Computed values

formula	case	functional	remark	core-level Sn 3d5/2 binding energy (from the vacuum level of the adsorbate-free surface, calibrated to one measured line) [eV]
fluorinated rutile SnO₂(110) surface (4.7 terminal F/nm², 4.7 bridging F/nm²)	surface Sn atom (bonded to 5 O, and to O of the adsorbate; 1.9 Å below the adsorbate-free surface's top heavy atom) beside reacted MoO2Cl2 (turned into Cl2FMoO2 (with F from the slab, on F and Sn)), coverage 0.78 per nm²	HSE06 ΔSCF on r2SCAN+rVV10 geometries	its lab check passed, but had no case like this; its calibration, in a metal, may not carry over; other products may be lower	494.66